DFT results

Within r2SCAN meta-GGA, the MgSb2Se4 (103) surface (No. 62) is found to have a specific surface energy of 0.26 J/m^2.
the columbite MgNb2O6 (211) surface was studied in r2SCAN meta-GGA, where its specific surface energy equals 1.10 J/m^2.
the HfZr (10-17) surface (No. 166) was studied in r2SCAN+D4, where its specific surface energy equals 1.80 J/m^2.
the AgZnF5 (20-1) surface (No. 15) was studied in r2SCAN meta-GGA, where its specific surface energy equals 0.44 J/m^2.
Within r2SCAN+rVV10, the InGe2P (11-1) surface (No. 8) is found to have a specific surface energy of 0.87 J/m^2.
Within r2SCAN meta-GGA, the CuBeSi3As5 (032) surface (No. 1) (remark: may be polar) is found to have a specific surface energy of 0.86 J/m^2.
Within r2SCAN meta-GGA, the In2HfO5 (013) surface (No. 62) is found to have a specific surface energy of 0.85 J/m^2.
the Sc2HfAu6 (114) surface (No. 139) was studied in DFT (PBEsol), where its specific surface energy equals 1.55 J/m^2.
the GdFeNi2Cu2 (100) surface (No. 65) was studied in r2SCAN meta-GGA, where its specific surface energy equals 1.86 J/m^2.
Within r2SCAN+rVV10, the Cs2NaPd3IrTe6 (0001) surface (No. 166) (remark: may be polar) is found to have a specific surface energy of 0.39 J/m^2.
Within r2SCAN meta-GGA, the (11-20) surface of Ta2MoN3 (P-62m) is found to have a specific surface energy of 2.30 J/m^2.
Within r2SCAN+rVV10, the YbTe (100) surface (No. 225) is found to have a specific surface energy of 0.57 J/m^2.
the LiYAlB6 (013) surface (No. 51) was studied in r2SCAN meta-GGA, where its specific surface energy equals 1.92 J/m^2.
Within r2SCAN meta-GGA, the (100) surface of SrIr2O4 (Pnma) (remark: may be polar) is found to have a specific surface energy of 1.39 J/m^2.
The (111) surface of GdAuO3 (Pbcm) was studied in r2SCAN meta-GGA, where its specific surface energy equals 1.02 J/m^2.
Within DFT (PBEsol), the LiNbGa2 (311) surface (No. 123) is found to have a specific surface energy of 1.69 J/m^2.